PBEsol on r2SCAN geometries gives an interstitial silver atom in zirconium nitride (ZrN) (space group Fm$\bar{3}$m) (remark: not checked against measurements; it pushes an atom of N off its site) a dissolution energy of Ag, referenced to bulk Ag of 10.30 eV.
r2SCAN+rVV10 gives one Ar atom in amorphous SiBCN with 8 at.% H (Si$_{28}$B$_{24}$N$_{54}$C$_{8}$H$_{10}$ model) (at one cell's lowest site, centred 3.02 Å from the nearest atom of the undisturbed glass, closest contact Ar to H 3.02 Å) (remark: not checked against measurements; the glass is a bond-switching model) a ΔE$_{sol}$ (free gas → dissolved state, negative if exothermic) of -0.34 eV and a zero-point energy correction to the solution energy of 0.01 eV.
r2SCAN+rVV10 gives one CO molecule in densified a-SiO$_{2}$ (at one cell's lowest site, centred 2.42 Å from the nearest atom of the undisturbed glass, closest contact C to O 2.60 Å) (remark: not checked against measurements; the glass is a bond-switching model) a ΔE$_{sol}$ (free gas → dissolved state, negative if exothermic) of 0.22 eV and a zero-point energy correction to the solution energy of 0.05 eV.
r2SCAN on r2SCAN+rVV10 geometries predicts that one CH4 molecule in OSG (SiCOH) with one methyl group per Si atom (modeled as Si$_{22}$C$_{22}$O$_{33}$H$_{66}$) (at one cell's lowest site, centred 2.64 Å from the nearest atom of the undisturbed glass, closest contact H to H 2.31 Å) (remark: not checked against measurements; the glass is a bond-switching model) has a ΔE$_{sol}$ (free gas → dissolved state, negative if exothermic) of -0.04 eV.
r2SCAN+rVV10 predicts that one He atom in OSG network (SiCOH) of composition Si$_{27}$C$_{18}$O$_{45}$H$_{54}$ with 1.5 silicon atoms per CH3 group (at one cell's lowest site, centred 2.76 Å from the nearest atom of the undisturbed glass, closest contact He to H 2.78 Å) (remark: not checked against measurements; the glass is a bond-switching model) has a ΔE$_{sol}$ (free gas → dissolved state, negative if exothermic) of -0.02 eV and a zero-point energy correction to the solution energy of 0.01 eV.
r2SCAN meta-GGA predicts that ruthenium on a lattice site in tantalum (Ta) (space group P4$_{2}$/mnm) (the lowest of the inequivalent sites) (remark: not checked against measurements) has a dissolution energy of Ru, referenced to bulk Ru of -1.08 eV.
r2SCAN meta-GGA gives La interstitial in a-La$_{2}$O$_{3}$ (charge +3, Fermi level at mid-gap, mean over cells' lowest sites) (remark: not checked against measurements; a learned potential made the glass; the glass settled further in some cells) a dissolution energy relative to bulk La of -5.36 eV and a solution energy relative to an isolated La atom of -9.29 eV.
optB86b-vdW on r2SCAN geometries predicts that silver replacing boron in titanium diboride (TiB$_{2}$) (space group P6/mmm) (rich limits set by the pure elements or spontaneous vacancies, ignoring other compounds) (remark: not checked against measurements; may not be converged with the cell's size) has a defect formation energy of dissolved Ag, Ti-rich chemical potentials, bulk Ag reference of 5.63 eV and a defect formation energy of dissolved Ag, B-rich chemical potentials, bulk Ag reference of 7.27 eV.